Simulation summary

We ran vdW-DF2 on monoclinic NaCdI3 in C2/m, No. 12 and found that its formation energy per atom is -1.10 eV/atom.
We ran PET-MAD-S 1.6 (machine-learned potential) on hexagonal TiAl2 in P6_222, No. 180 and found that its frequency of the lowest Γ-point optical mode (negative values denote imaginary frequencies) is -90.01 cm-1.
When half-Heusler ZrPtSn (under uniaxial strain of +1.5% in the [001] direction) is calculated with PBEsol, the cell volume per atom is 21.3 Å3/atom.
When tetragonal GaB4P4Sb in I-4, No. 82 is calculated with rSCAN, the cell volume per atom is 14.3 Å3/atom.
When ZnGeO3 in Amm2 (+3% uniaxial strain along [010]) is calculated with PBEsol, the energy relative to the unstrained structure is 7.566 meV atom⁻¹ and the uniaxial stress (tension positive) is 5.942 GPa.
When tetragonal MgInBr2Cl in P4/mmm, No. 123 (+3% [110] uniaxial strain, lateral dimensions fixed) is calculated with SevenNet-0 (machine-learned potential), the energy relative to the unstrained structure is 3.116 meV atom⁻¹ and the uniaxial stress (tension positive) is 1.131 GPa.
When hexagonal MnIn in P6/mmm, No. 191 (under uniaxial strain of +2% in the [11-20] direction) is calculated with PBEsol+DMFT, the theoretical VBM–CBM gap is 0.00 eV.
We ran SG4 on orthorhombic Sn2Pb3Si3 in Cmm2, No. 35 and found that its cell volume per atom is 30.3 Å3/atom.
We ran DD-RSH-CAM on YScO2H2 in P-4m2 and found that its theoretical direct band gap is 5.763 eV.
We ran r2SCAN on orthorhombic Ag2HfSe3 in Imm2, No. 44 and found that its theoretical VBM–CBM gap is 1.76 eV.
When trigonal Ti3Co2Cu in P-3m1, No. 164 is calculated with PBEsol+SOC, the electronic density of states near the Fermi level (within about 0.2 eV) is 1.064 states/eV per atom, the maximum local spin moment is 0.651 Bohr magnetons and the largest orbital moment magnitude on any atom is 0.029 Bohr magnetons.
We ran HSE12s on moganite (SiO2) in C2/c (-1.5% biaxial strain in the (100) plane) and found that its theoretical VBM–CBM gap is 8.16 eV. In the lab, unstrained SiO2 (amorphous, fused silica) shows a band gap of 8.9 eV.
We ran RPA@r2SCAN on SiTeS in Ima2 and found that its formation energy per atom is -0.44 eV/atom.
We ran r2SCAN on tetragonal HgZnSn2Sb4 in I-4, No. 82 (sheared by +1.5% between the [110] and [001] axes) and found that its average nearest-neighbor distance ⟨d_NN⟩ is 2.719 Å, its shortest bond length from Hg to its first coordination sphere is 2.798 Å and its maximum distance from Hg to its first-shell neighbors is 2.805 Å.
When tetragonal Cs2SrF4 in I4/mmm, No. 139 (pressurized to 4 GPa) is calculated with HSE06, the frequency of the lowest Γ-point optical mode (negative values denote imaginary frequencies) is 43.12 cm-1.
We ran r2SCAN on rhombohedral LaNi2In in R-3m, No. 166 and found that its formation energy per atom is -0.37 eV/atom.
When BaVSbO6 in P312 is calculated with MS1, the cell volume per atom is 15.1 Å3/atom.
We ran EAM (force field) on ZrNi4Ag in F-43m (+2.4% biaxial strain in the (001) plane) and found that its cell volume per atom is 13.6 Å3/atom.
When beta-rubidium silanide is calculated with evGW@r2SCAN, the theoretical VBM–CBM gap is 4.72 eV.
When tetragonal Zr2Mg in I4/mmm, No. 139 (keeping the Zr2Cd lattice) is calculated with r2SCAN, the average nearest-neighbor distance ⟨d_NN⟩ is 3.094 Å and the Mg-site bond length averaged over the 12 nearest neighbours is 3.190 Å.
When orthorhombic GaAlNSb in Pmn2_1, No. 31 is calculated with PBEsol+D4, the electronic density of states near the Fermi level (within about 0.2 eV) is 0.302 states/eV per atom.
When trigonal RuIrNiAl3 in P3m1, No. 156 is calculated with PBEsol, the formation energy per atom is -0.77 eV/atom.
We ran PBEsol on rhombohedral Cd3In2O6 in R3m, No. 160 and found that its formation energy per atom is -1.26 eV/atom.
We ran PBEsol on tetragonal Hf2ZrRh in P4/mmm, No. 123 (under uniaxial strain of +0.8% in the [110] direction) and found that its electronic density of states near the Fermi level (within about 0.2 eV) is 0.903 states/eV per atom, its mean Fermi velocity ⟨v_F⟩ is 3.574 10⁵ m/s, its energy relative to the unstrained structure is 0.512 meV atom⁻¹ and its uniaxial stress (tension positive) is 1.073 GPa.
We ran MS2 on hexagonal Y3RhAl3Ge2 in P-62m, No. 189 and found that its electronic density of states near the Fermi level (within about 0.2 eV) is 0.271 states/eV per atom.
When monoclinic Ba3Mg2As4 in C2/m, No. 12 is calculated with PET-MAD-S 1.6 (machine-learned potential), the cell volume per atom is 29.8 Å3/atom.
We ran SCAN+rVV10 on hcp zirconium and found that its electronic density of states near the Fermi level (within about 0.2 eV) is 0.933 states/eV per atom and its mean Fermi velocity ⟨v_F⟩ is 3.263 10⁵ m/s.
We ran PET-MAD-S 1.6+D3(BJ) (machine-learned potential) on rhombohedral NbS2H in R3m, No. 160 and found that its frequency of the lowest Γ-point optical mode (negative values denote imaginary frequencies) is 242.1 cm-1.
When MgNiO2 in I41/amd (+2% biaxial strain in the (001) plane, other dimensions held) is calculated with PBEsol (remark: not the ground state), the electronic density of states near the Fermi level (within about 0.2 eV) is 0.255 states/eV per atom, the spin polarization around the Fermi energy is -21.75 %, the maximum local spin moment is 1.454 Bohr magnetons, the energy relative to the unstrained structure is 8.916 meV atom⁻¹ and the average in-plane stress (σ_xx + σ_yy)/2 (tensile > 0) is 7.457 GPa.
When rhombohedral Zr2Hf3Ir in R-3m, No. 166 is calculated with r2SCAN (remark: without LO-TO splitting), the highest optical phonon frequency at Γ is 209 cm-1.
When MgO in F-43m is calculated with PBEsol, the κ_l,avg (300 K) is 110.3 W/mK and the Tr(κ_L)/3 at 300 K with zero isotopic mass variance is 123.1 W/mK. In the lab, MgO (Fm-3m) shows a thermal conductivity of 36 W/(m K) (approximate value).
When tetragonal Ba2Sc2O5 in P4/mmm, No. 123 (pressurized to 9 GPa) is calculated with LDA (remark: without LO-TO splitting), the highest optical phonon frequency at Γ is 827 cm-1.